ordered Zn0.4Cd0.6S0.6Te0.4 in #5 by DFT-PBEsol -> formation energy -0.55 eV per atom
ZrTiNbGa in Cmm2 by DFT-r2SCAN -> density of states within about 0.4 eV of the Fermi level 1.040 states/eV per atom, highest zone-centre vibration of the computed cell 241.0 cm⁻¹
GaIn2Te2Se in #164, -1.5% biaxial strain parallel to (11-20) by r2SCAN+SOC -> volume 26.5 Å³ per atom
PbGeSi4 in #8 by DFT-PBEsol -> volume 23.1 Å³ per atom